ωB97M-V//r2SCAN+rVV10 predicts that the reaction O-H* + Hf(MeCp)2Me2 → O-Hf(MeCp)Me2* + MeCpH (Hf(MeCp)2Me2 = dimethylbis(methylcyclopentadienyl)hafnium) at a full inhibitor layer of bis(dimethylamino)dimethylsilane (bound by SiMe2(NMe2)2 + H* → SiC4H12N* + C2H7N; 1.7 per nm²), less one molecule per cell, on amorphous HfO2 surface with an OH density of 6.7 nm⁻² (1.19 nm² cell) (remark: not checked against measurements; a surface atom is drawn up, over an unknown barrier; one patch of a glass that a learned potential made) has an energy of the adsorbed products relative to the separated reactants of -0.10 eV and a reaction energy to the fully separated products, referenced to the separated reactants of 0.82 eV.